DFT results

tetragonal lithium yttrium magnesium silicide (LiY2Mg10Si) (P4/nmm)
functional: r2SCAN
E_form: -0.09 eV/atom

α-TeO2 (P41212)
functional: r2SCAN
bulk modulus B0: 40 GPa
observed: bulk modulus = 46.75 GPa (tetragonal, 298 K, isothermal, Hill average from single-crystal constants, ultrasonic pulse)

monoclinic mercury zirconium titanium bromide (Hg3Zr2Ti3Br10) (Cm)
functional: rev-vdW-DF2
E_form: -0.99 eV/atom

rhombohedral La3Sc2Si3O9N3 (R-3c)
functional: HSE06
calculated energy band gap: 1.78 eV